PBEsol predicts that Cr2MoNb2N5 (P1) has a magnetization M of 0.31 Bohr magnetons per atom.
HLE16 predicts that Ba2Pd2SeS3 (P-1, No. 2) has a CBM effective mass of 0.76 m0.
r2SCAN gives In3Au2Sb3P2 (C2/m) (remark: doubtful: it includes the strain energy of another functional's geometry) an E_f of 0.01 eV atom⁻¹.
PET-OMat-S (machine-learned potential) predicts that Hg2GaAlCl4 (Cm, No. 8) has a bulk modulus of 4 GPa.
optB86b-vdW predicts that PdFe (Pm-3m, No. 221) (remark: not the ground state; without LO-TO splitting) has a highest-frequency Γ mode without LO–TO splitting of 176 cm⁻¹.
rVV10 gives C16H11BrO (P21/c) (at 3 GPa) (remark: doubtful: the cell isn't fully relaxed) an orientationally averaged effective hole mass (harmonic average) of 2.872 m0.
rVV10 predicts that beta-O (R-3m) (-2% biaxial strain in the (0001) plane) has a maximum local spin moment of 0.646 μB, a ΔE vs. the undeformed cell of 0.521 meV atom⁻¹ and a mean in-plane stress (negative in compression) of -0.255 GPa.
r2SCAN gives CdAl4As2P2S (Pm, No. 6) (under biaxial strain of -0.75% in the (001) plane) an atomic volume of 22.0 Å³ per atom.